Al2P3 in C2/m, No. 12 by DFT-PBEsol → calculated band gap 0.00 eV
InGa4AlN6 in P3m1, No. 156 by mBJ → calculated band gap 1.95 eV
L12 PdPt3 by RPBE → calculated band gap 0.00 eV
YGa2AlN4 in R3m, No. 160 by DFT-PBE → calculated band gap 0.88 eV
ZnSiN2 in R3m, No. 160, -2% biaxial strain parallel to (0001) by HSE06@PBE → calculated band gap 2.19 eV
Ti6GaBSb in P-6, No. 174, at 12 gigapascals by DFT-PBE → calculated band gap 0.00 eV
KAuSeO6 in P312, No. 149, at 12 gigapascals by DFT-HSE06 → calculated band gap 2.82 eV
EuZnSn in Immm, on the lattice of EuZnGe by DFT-PBEsol → calculated band gap 0.00 eV
Si3C in R3m, -4.5% uniaxial strain along [1-100] by DFT (LDA) → calculated band gap 0.00 eV
Cd2MgS3 in I-4m2, No. 119 by HSE06@PBE → calculated band gap 2.71 eV
TiNbNi4Al2 in P4/mmm, No. 123, in the unit cell of TiNbRu4Al2 by DFT-PBE → calculated band gap 0.00 eV
Mg2CdHg3O6 in R3, No. 146, -1% biaxial strain parallel to (0001) by PBE+D4 → calculated band gap 0.00 eV
LaPt in Cmcm, No. 63, in the unit cell of LaAu by DFT-r2SCAN → calculated band gap 0.00 eV [experiment: unstrained LaPt (Cmcm): band gap 0 eV (a metal, no gap)]
KNbS3 in R3m, No. 160 by GW (G₀W₀@PBE) → calculated band gap 1.03 eV
HfReS2Te2 in P3m1, No. 156, in the unit cell of MoReS2Te2 by PBE+D3(BJ) → calculated band gap 0.00 eV
Mo2Al in I4/mmm, No. 139, in the unit cell of Cr2Al by DFT-r2SCAN → calculated band gap 0.00 eV